Relaxed structures from a DFT study of O2 adsorbed on zinc-blende ZnS(110), with one H2S for each top Zn, a third of them split into SH and H

They can include metastable forms and reference structures, such as a clean host or a free molecule. Learned potentials proposed many of the starting structures, and made any amorphous part.

A slab (H12O2S36Zn30, net moment 2 μB), relaxed in r2SCAN+rVV10 with the first 24 atoms held:
80
Lattice="11.3905 0 0 0 10.7391 0 0 0 27" pbc="T T F"
S 1.895 3.932 5.009
S 5.694 3.935 5.002
S 9.492 3.94 5
S 1.895 9.301 5.009
S 5.688 9.309 5
S 9.487 9.304 5.002
Zn 0.001 4.998 5.58
Zn 3.793 4.993 5.576
Zn 7.592 4.996 5.572
Zn 3.789 10.368 5.58
Zn 7.589 10.366 5.572
Zn 11.387 10.363 5.576
Zn 5.689 2.686 6.943
Zn 9.492 2.686 6.937
Zn 5.689 8.055 6.937
Zn 9.491 8.056 6.943
Zn 1.89 2.691 6.958
Zn 1.901 8.06 6.958
S 3.791 1.343 7.074
S 7.591 1.341 7.067
S 11.386 1.336 7.069
S -0.001 6.712 7.073
S 3.794 6.706 7.069
S 7.59 6.71 7.067
S 1.894 4.001 8.922
S 5.707 4.013 8.903
S 9.492 3.994 8.921
S 1.881 9.387 8.906
S 5.691 9.366 8.912
S 9.485 9.363 8.927
Zn 3.791 5.346 8.978
Zn 7.616 5.366 8.976
Zn 11.383 5.354 8.982
Zn 3.801 10.717 8.978
Zn 7.591 10.72 8.975
Zn 11.359 10.736 8.982
Zn 5.688 2.61 10.738
Zn 1.898 7.978 10.734
S 7.598 6.728 10.848
S 3.78 1.329 10.854
S 7.599 1.313 10.874
S 11.38 1.353 10.853
Zn 1.894 2.732 10.88
Zn 9.469 2.723 10.879
S 3.804 6.698 10.853
S 11.376 6.686 10.88
Zn 5.688 8.095 10.867
Zn 9.512 8.099 10.891
S 5.606 4.138 12.569
S 1.972 9.499 12.572
Zn 11.341 5.185 12.67
Zn 7.675 5.329 12.672
Zn 7.656 10.561 12.669
Zn 11.302 10.712 12.697
Zn 4.022 0.087 12.807
S 1.852 3.932 12.823
Zn 3.549 5.463 12.822
S 5.744 9.312 12.812
S 9.429 3.911 12.854
S 9.552 9.281 12.871
H 5.521 3.312 13.634
H 2.041 8.643 13.615
H 0.634 2.473 13.99
H 6.875 7.786 14.008
H 8.184 2.307 14.165
H 10.834 7.647 14.224
H 4.239 7.756 14.186
S 7.692 1.165 14.727
S 0.212 1.351 14.664
S 3.939 1.373 14.691
H 6.374 1.528 14.652
S 3.612 6.692 14.734
S 7.399 6.695 14.665
H 1.229 6.829 14.723
S 11.293 6.479 14.751
H 1.524 1.033 14.886
H 6.139 6.271 14.966
H 4.373 0.387 15.497
O 1.103 9.323 16.166
O 2.243 9.488 16.527

A slab (H12O2S36Zn30), relaxed in r2SCAN+rVV10 with the first 24 atoms held:
80
Lattice="11.3905 0 0 0 10.7391 0 0 0 27" pbc="T T F"
S 1.895 3.932 5.009
S 5.694 3.935 5.002
S 9.492 3.94 5
S 1.895 9.301 5.009
S 5.688 9.309 5
S 9.487 9.304 5.002
Zn 0.001 4.998 5.58
Zn 3.793 4.993 5.576
Zn 7.592 4.996 5.572
Zn 3.789 10.368 5.58
Zn 7.589 10.366 5.572
Zn 11.387 10.363 5.576
Zn 5.689 2.686 6.943
Zn 9.492 2.686 6.937
Zn 5.689 8.055 6.937
Zn 9.491 8.056 6.943
Zn 1.89 2.691 6.958
Zn 1.901 8.06 6.958
S 3.791 1.343 7.074
S 7.591 1.341 7.067
S 11.386 1.336 7.069
S -0.001 6.712 7.073
S 3.794 6.706 7.069
S 7.59 6.71 7.067
S 1.888 4.021 8.916
S 5.706 4.019 8.901
S 9.488 4.01 8.914
S 5.698 9.347 8.915
S 9.481 9.341 8.95
S 1.887 9.366 8.927
Zn 3.81 10.693 8.939
Zn 3.801 5.357 8.988
Zn 7.6 5.378 8.988
Zn 11.378 5.371 8.992
Zn 7.591 10.715 8.97
Zn 11.358 10.71 8.965
S 3.794 1.37 10.747
S 7.59 1.338 10.844
S 11.382 1.358 10.815
Zn 5.696 2.729 10.825
Zn 1.921 7.956 10.761
Zn 1.9 2.743 10.857
Zn 9.471 2.729 10.857
S 3.808 6.662 10.898
S 7.587 6.692 10.896
S 11.386 6.684 10.916
Zn 5.682 8.06 10.867
Zn 9.486 8.064 10.921
Zn 3.983 0.03 12.587
S 1.931 9.551 12.615
Zn 7.6 10.568 12.591
Zn 11.216 10.731 12.632
Zn 11.382 5.146 12.683
Zn 7.536 5.211 12.692
S 5.631 3.911 12.803
S 9.445 3.917 12.831
Zn 3.711 5.304 12.842
S 5.699 9.334 12.796
S 1.881 3.86 12.851
S 9.491 9.302 12.898
H 4.488 2.244 13.74
H 2.067 8.719 13.673
H 2.993 2.044 13.895
O 3.836 1.551 14.001
H 6.739 2.404 13.982
H 10.556 2.429 14.046
H 6.945 7.764 14.081
H 10.924 7.633 14.194
H 4.221 7.726 14.171
S 0.008 1.464 14.58
S 7.588 1.464 14.551
S 11.37 6.478 14.748
S 3.611 6.65 14.71
S 7.35 6.621 14.703
H 1.325 6.795 14.683
H 6.047 6.294 14.962
H 10.396 0.849 15.236
O 5.465 10.307 15.809
S 6.179 0.816 16.096
H 7.309 0.462 16.807

A slab (H12O2S36Zn30, net moment 2 μB), relaxed in r2SCAN+rVV10 with the first 24 atoms held:
80
Lattice="11.3905 0 0 0 10.7391 0 0 0 27" pbc="T T F"
S 1.895 3.932 5.009
S 5.694 3.935 5.002
S 9.492 3.94 5
S 1.895 9.301 5.009
S 5.688 9.309 5
S 9.487 9.304 5.002
Zn 0.001 4.998 5.58
Zn 3.793 4.993 5.576
Zn 7.592 4.996 5.572
Zn 3.789 10.368 5.58
Zn 7.589 10.366 5.572
Zn 11.387 10.363 5.576
Zn 5.689 2.686 6.943
Zn 9.492 2.686 6.937
Zn 5.689 8.055 6.937
Zn 9.491 8.056 6.943
Zn 1.89 2.691 6.958
Zn 1.901 8.06 6.958
S 3.791 1.343 7.074
S 7.591 1.341 7.067
S 11.386 1.336 7.069
S -0.001 6.712 7.073
S 3.794 6.706 7.069
S 7.59 6.71 7.067
S 1.894 4.002 8.925
S 5.708 4.016 8.899
S 9.491 3.997 8.92
S 1.879 9.382 8.91
S 5.69 9.364 8.913
S 9.489 9.358 8.932
Zn 3.79 5.347 8.977
Zn 7.616 5.37 8.977
Zn 11.384 5.357 8.988
Zn 3.799 10.713 8.973
Zn 7.594 10.714 8.972
Zn 11.36 10.736 8.98
Zn 5.69 2.61 10.73
Zn 1.893 7.963 10.732
S 3.781 1.333 10.84
S 11.382 1.366 10.842
S 7.596 6.738 10.846
S 7.602 1.314 10.865
Zn 1.9 2.747 10.894
Zn 9.467 2.731 10.88
S 3.802 6.691 10.857
S 11.378 6.666 10.904
Zn 5.679 8.097 10.872
Zn 9.521 8.089 10.895
S 5.607 4.138 12.556
S 1.974 9.501 12.562
Zn 11.36 5.138 12.698
Zn 7.67 5.335 12.663
Zn 7.653 10.565 12.654
Zn 11.306 10.711 12.657
Zn 4.018 0.097 12.79
Zn 3.522 5.426 12.81
S 5.739 9.324 12.816
S 1.855 3.879 12.869
S 9.414 3.914 12.854
S 9.554 9.29 12.873
H 5.534 3.316 13.625
H 2.03 8.663 13.62
H 6.885 7.792 14.014
H 8.205 2.325 14.135
H 10.866 7.642 14.197
H 4.232 7.738 14.156
S 7.708 1.185 14.71
S 0.213 1.325 14.664
H 1.599 1.349 14.687
S 3.893 1.413 14.657
H 6.395 1.556 14.657
S 3.627 6.67 14.719
S 7.383 6.689 14.666
H 1.253 6.82 14.717
S 11.312 6.487 14.758
H 6.11 6.282 14.942
H 0.147 0.267 15.496
H 4.253 0.423 15.496
O 1.762 9.215 16.265
O 2.726 9.415 16.961

A slab (H12S36Zn30), relaxed in r2SCAN+rVV10 with the first 24 atoms held:
78
Lattice="11.3905 0 0 0 10.7391 0 0 0 27" pbc="T T F"
S 1.895 3.932 5.009
S 5.694 3.935 5.002
S 9.492 3.94 5
S 1.895 9.301 5.009
S 5.688 9.309 5
S 9.487 9.304 5.002
Zn 0.001 4.998 5.58
Zn 3.793 4.993 5.576
Zn 7.592 4.996 5.572
Zn 3.789 10.368 5.58
Zn 7.589 10.366 5.572
Zn 11.387 10.363 5.576
Zn 5.689 2.686 6.943
Zn 9.492 2.686 6.937
Zn 5.689 8.055 6.937
Zn 9.491 8.056 6.943
Zn 1.89 2.691 6.958
Zn 1.901 8.06 6.958
S 3.791 1.343 7.074
S 7.591 1.341 7.067
S 11.386 1.336 7.069
S -0.001 6.712 7.073
S 3.794 6.706 7.069
S 7.59 6.71 7.067
S 1.893 4.004 8.922
S 5.705 4.011 8.906
S 9.485 4.001 8.921
S 1.883 9.378 8.911
S 5.692 9.364 8.912
S 9.489 9.363 8.927
Zn 3.791 5.347 8.978
Zn 7.605 5.373 8.98
Zn 11.383 5.354 8.983
Zn 3.8 10.716 8.98
Zn 7.592 10.717 8.972
Zn 11.367 10.733 8.976
Zn 5.668 2.593 10.732
Zn 1.898 7.973 10.748
S 11.385 1.366 10.836
S 7.588 6.748 10.845
S 3.783 1.301 10.858
S 7.6 1.319 10.872
Zn 1.928 2.72 10.871
Zn 9.476 2.723 10.868
S 3.804 6.688 10.863
S 11.374 6.676 10.892
Zn 5.662 8.117 10.885
Zn 9.512 8.093 10.886
S 5.628 4.122 12.564
S 1.963 9.5 12.566
Zn 7.595 10.511 12.602
Zn 11.306 10.694 12.647
Zn 11.378 5.168 12.678
Zn 7.658 5.349 12.661
S 1.88 3.91 12.828
S 9.43 3.932 12.846
Zn 3.575 5.44 12.828
S 5.68 9.342 12.828
Zn 3.976 0.19 12.949
S 9.53 9.3 12.864
H 1.972 8.675 13.633
H 5.671 3.335 13.664
H 1.23 2.151 14.047
H 8.435 2.225 14.037
H 6.848 7.813 13.994
H 3.749 1.079 14.197
H 4.202 7.747 14.22
H 10.888 7.656 14.207
H 10.709 2.236 14.32
S 0.28 1.329 14.623
S 7.37 6.715 14.648
S 8.008 1.107 14.723
H 1.274 6.812 14.73
S 11.326 6.49 14.751
S 3.626 6.65 14.755
H 6.103 6.295 14.937
S 6.303 1.859 15.622
H 6.944 2.414 16.672
